First-principles data

formula & space group & system & theory & result \\
\hline
hexagonal Sr3Sb2P & P-62m & - & MACE-MPA-0 (machine-learned potential) & Voigt–Reuss–Hill shear modulus 20.42 GPa; VRH Young's modulus 50.98 GPa; elastic stiffness constant C11 58.26 GPa; elastic stiffness constant C12 23.01 GPa; elastic stiffness constant C13 18.80 GPa; elastic stiffness constant C33 66.09 GPa \\
Sb2Se2Te & R-3m & +2% uniaxial strain along [11-20], other dimensions held & DD-RSH-CAM+SOC & calculated band gap 0.51 eV \\